{"compound": "aqueous conversion of [BiF(H2O)7]²⁺ (dodecahedral, singlet) to [BiF(H2O)6]²⁺ (pentagonal bipyramidal, singlet)", "system": "balanced by liquid water", "method": "PBE0-D3(BJ)/SMD//B3LYP-D4 with no outer waters", "remark": "not checked against measurements", "standard Gibbs free energy change at 25 °C [kJ/mol]": 6.8}
{"compound": "gaseous IrH(PF3)3", "system": "name: hydridotris(trifluorophosphine)iridium", "method": "ωB97M-V//ωB97X-D3(BJ)", "RMS radius of the excess-electron orbital in the relaxed anion [angstrom]": 2.0}
{"compound": "thermal ALD of Ir on Ir(111) using CpIr(1,3-butadiene) and (CH3)2NNH2", "system": "doses: 10 Pa for 2 s then 100 Pa for 10 s, with 5 s purges", "method": "a mean-field microkinetic model on rev-vdW-DF2 (worse than guessing on published processes)", "remark": "this model missed its lab check; the model has no sink for the precursor's carbon, so any that stays limits growth; no growth of Ir, with solid C favoured; that may be false, as this functional puts deposition too far uphill", "net number of Ir atoms deposited per unit area per cycle at 200 °C [atoms/nm²]": 0.00, "net number of Ir atoms deposited per unit area per cycle at 300 °C [atoms/nm²]": 0.00}
{"compound": "the reaction HN(CH3)2* → N(CH3)2* + H* on Si-terminated NbSi2(10-12)", "method": "harmonic transition-state theory on optB88-vdW//rev-vdW-DF2", "remark": "the same calculation in rev-vdW-DF2 missed its lab check on barriers", "log10(k_f/s⁻¹) at 200 °C": 5.4, "log10(k_f/s⁻¹) at 300 °C": 6.7, "log10(k_f/s⁻¹) at 400 °C": 7.6, "log10 k_b (s⁻¹ per site, unit coverages) at 300 °C": 1.2, "log10 of the reactive sticking coefficient at 300 °C": -0.6}
{"compound": "initially bare Si0.5Ge0.5(100), with buckled dimers (p(2×2)), after adsorbing 4.9 F per nm²", "system": "removal of one surface atom as SiF4(g), 1.23 nm² cell", "method": "rev-vdW-DF2//r2SCAN+rVV10", "remark": "not checked against measurements; a rebuilt layer, which a real surface needn't reach; an upper bound; one random arrangement of the alloy", "energy of removal at the most favourable site found, using surface ligands where any are needed [eV]": 1.70}
{"compound": "bare Ru(0001)", "system": "bis(cyclopentadienyl)ruthenium adsorbed on a full inhibitor layer of 3-hexyne (bound by hexyne → C6H9* + ½ H2; 3.2 per nm²), 1.57 nm² cell", "method": "transition-state theory on optB88-vdW//r2SCAN+rVV10", "remark": "not checked against measurements; with estimated vibrations", "Arrhenius activation energy of molecular desorption at 250 °C [eV]": 0.67, "log10 of the molecular desorption rate constant in s⁻¹ at 150 °C": 8.3, "log10 of the molecular desorption rate constant in s⁻¹ at 250 °C": 9.8, "log10 of the molecular desorption rate constant in s⁻¹ at 350 °C": 10.8}
{"compound": "otherwise Cl-passivated Si(001)-2×1 surface with rebonded SB steps", "system": "reaction Cl* + H* → HCl(g) (recombinative desorption) at two neighbouring rebonded atoms at a step's foot (Si-Cl and Si-H), 4.73 nm² cell", "method": "r2SCAN+rVV10", "remark": "not checked against measurements", "ΔE to the non-interacting products (reaction energy) [eV]": 3.15, "reaction energy to the adsorbed products, before desorption [eV]": 2.92, "E_des (product) [eV]": 0.22}
{"compound": "Cu2O(100) slab with 5.6 bridge-bonded OH per nm² (native Cu oxide model)", "system": "reaction Ru(EtCp)(dmpd) → C14H19Ru* + H* (by C-H scission; Ru(EtCp)(dmpd) = (2,4-dimethylpentadienyl)(ethylcyclopentadienyl)ruthenium), 1.43 nm² cell", "method": "rev-vdW-DF2//r2SCAN+rVV10", "remark": "r2SCAN+rVV10 missed its lab check on barriers; crowded by its periodic images", "E_a from the adsorbed state [eV]": 1.52}
{"compound": "monoclinic HfO2, space group P21/c, doped with yttrium (6.25% of cation sites) and containing 1.56% compensating oxygen vacancies", "system": "clamped to the polar phase's (001) plane at +1% biaxial strain, in its own lowest orientation, one quasi-random Hf30Y2O63 cell", "method": "r2SCAN+rVV10", "remark": "not checked against measurements", "tr(ε^S)/3 (static, relative)": 17.7, "clamped out-of-plane static dielectric constant with the long axis normal to the film and the 2-fold axis in-plane": 14.9, "mean optical dielectric constant": 4.54, "minimum principal value of the static relative permittivity tensor at fixed strain": 14.6, "intermediate principal value of the clamped static dielectric tensor": 19.2, "highest principal component of the static clamped-strain permittivity": 19.4}
{"compound": "amorphous SiO2 with 4.1 OH/nm²", "system": "reaction Ru(tmm)(CO)3 → Ru(tmm)(CO)2* + CO (Ru(tmm)(CO)3 = tricarbonyl(trimethylenemethane)ruthenium) at a full inhibitor layer of (3-aminopropyl)triethoxysilane (bound by APTES + H* → SiC7H18NO2* + C2H6O; 1.4 per nm²), 1.45 nm² cell", "method": "ωB97M-V//r2SCAN+rVV10", "remark": "not checked against measurements; one patch of a glass that a learned potential made; other bonds change too; the slab has a lower form", "energy of the adsorbed products relative to the separated reactants [eV]": 0.78, "reaction energy between isolated reactants and isolated products [eV]": 0.91}
{"compound": "amorphous InGaZnO4 cooled from the melt at 270 K/ps", "system": "O atom (bonded to 2 Ga and 1 Zn; 3.23 Å from the defect) at an O vacancy holding one H (charge +1; as H on metal; the missing O was bonded to 1 In and 3 Zn; nearest metals Zn at 1.9 Å, Zn at 1.9 Å, Zn at 2.3 Å, In at 2.4 Å and Ga at 3.6 Å)", "method": "r²SCAN", "remark": "such values missed their lab check; a learned potential made the glass", "nuclear quadrupole coupling constant C_Q of ¹⁷O [MHz]": 5.56, "electric field gradient asymmetry parameter": 0.58}
{"compound": "bare NiSi(010), in the setting Pnma, whose b is the shortest axis", "system": "surface Ni atom (bonded to 4 Si, and to S of the adsorbate; 0.1 Å above the adsorbate-free surface's top heavy atom) beside reacted SOCl2 (split into OS (on Ni and Si) and 2 × Cl (on Si)), coverage 0.89 per nm²", "method": "RPBE ΔSCF on r2SCAN+rVV10 geometries", "remark": "its lab check passed, but had no case like this; the thin slab distorts; the surface is metastable, as it has a lower form; its calibration, in a metal, may not carry over; other products may be lower", "Ni 2p3/2 core-level binding energy (CLBE, Fermi-level reference, aligned to one measured peak) [eV]": 852.96}
{"compound": "La-doped HfO2/SiO2 on Si(001)", "system": "Si atom (bonded to 1 O at 1.73 Å and 2 Si at 2.40 Å; 0.0 Å from the defect's centre; 0.2 Å into the Si from the Si/SiO2 interface at the channel's upper face) at a Si dangling bond (backed by two Si and one O) (charge -1; 0.2 Å into the Si from the Si/SiO2 interface at the channel's upper face) in a stack", "method": "r2SCAN ΔSCF on HSE06 geometries", "remark": "atoms' shifts narrowly missed their lab check; one small model of the interface; the frozen core made Si's shifts 12% too large in test molecules", "Si 2p CLS vs. the average BE inside defect-free Si [eV]": -0.51}
{"compound": "AsH3 on clean W(110)", "system": "coverage 0.88 per nm², reacted: split into As (on W) and 3 × H (on W), 3 As-H bonds opened", "method": "RPBE", "remark": "the same calculation in r2SCAN+rVV10 missed its lab check; other products may be lower", "reactive adsorption energy relative to the gas-phase molecule (negative = exothermic) [eV]": -4.43}
{"compound": "hydroxyl-terminated α-Al2O3(0001) (15.3 μ-OH/nm²)", "system": "band of the C-C stretch of CH bonded to two C and Hf (mixed with the bend of CH bonded to two C and Hf; the 2nd highest in wavenumber of 4 such; 2 modes per cell) at the reacting site after the step O-H* + Hf(MeCp)2Me(OMe) → O-Hf(MeCp)2(OMe)* + CH4, 1.4 nm² cell", "method": "rev-vdW-DF2", "remark": "such values missed their lab check in r2SCAN+rVV10; the product may have lower forms", "intensity-weighted harmonic frequency ΣI_iω_i/ΣI_i [cm^-1]": 1374}
{"compound": "gaseous tin tetrafluoride (SnF4)", "system": "Sn atom (bonded to 4 F), isolated molecule", "method": "PBEsol ΔSCF on r2SCAN+rVV10 geometries", "core-level Sn 3d5/2 binding-energy shift (relative to Sn bonded to 4 C in gaseous SnMe4) [eV]": 4.70}
{"compound": "the reaction Rh(PF3)* → Rh* + PF3* on Rh(211)", "method": "RPBE//rev-vdW-DF2", "remark": "this method puts whole depositions too far uphill", "ΔE_rxn (species adsorbed separately) [eV]": -0.10}
{"compound": "wurtzite GaN with Ca on 4.17% of the cation sites and Nb on 2.08% of the cation sites", "system": "stress-free, one quasi-random Ga45Ca2NbN48 cell", "method": "r2SCAN+rVV10", "remark": "not checked against measurements", "open-circuit LA velocity along c, v_L^D [km/s]": 7.81}
{"compound": "Ca + Zn system (two neutral atoms in free space)", "system": "lowest electronic state found", "method": "scalar-relativistic r2SCAN", "HOMO level at 0.2 Å separation [eV]": -3.71, "HOMO level at 0.25 Å separation [eV]": -3.75, "HOMO level at 0.3 Å separation [eV]": -3.71, "HOMO level at 0.35 Å separation [eV]": -5.09, "HOMO level at 0.4 Å separation [eV]": -5.45, "HOMO level at 0.45 Å separation [eV]": -4.42}
{"compound": "excess Ru atom in non-crystalline Si4O5N2", "system": "charge 0, mean over cells", "method": "DD-PBE0 on r2SCAN geometries", "remark": "not checked against measurements; a learned potential made the glass", "diffusion barrier for 10 Å of travel starting at the global-minimum site [eV]": 2.78}
{"compound": "Mg + Tl system (two neutral atoms in free space)", "system": "lowest electronic state found, head-on collision, by centre-of-mass energy", "method": "scalar-relativistic MP2", "remark": "not checked against measurements", "internuclear separation at closest approach for E = 1000 eV [angstrom]": 0.564}
{"compound": "Sn at the Σ3 (112)[1-10] coherent twin boundary in bcc Mo", "system": "1.37 solute atoms per nm²", "method": "RPBE", "remark": "the same calculation in r2SCAN missed its lab check", "solute segregation energy from its most stable site in bulk Mo to the most favourable segregation site (negative for exothermic segregation) [eV]": -0.25}
{"compound": "second transition state (TS2) in the mechanism by which HF cleaves the Si–O bond of Si(OSiH3)3-OH (a cluster representing SiO2) in water", "system": "3 further explicit waters, etchant at 1 mol/L, associative path; at this point: 2 H transfers", "method": "ωB97M-V/SMD//B3LYP-D4", "WBI of the Si–O bond to the leaving group": 0.52, "IAO charge on the central Si atom [e]": 1.89, "partial charge on the leaving oxygen from intrinsic atomic orbital analysis [e]": -0.83}
{"compound": "ZrF4 (β polymorph), (100) surface", "system": "reaction Zr(CF3COO)3* + F* → Zr vacancy + ZrF(CF3COO)3(g) at a top Zr atom (originally bonded to 6 F), 1.54 nm² cell", "method": "HSE06-D3(BJ)//r2SCAN+rVV10", "remark": "not checked against measurements", "desorption energy of the etching product [eV]": 4.18}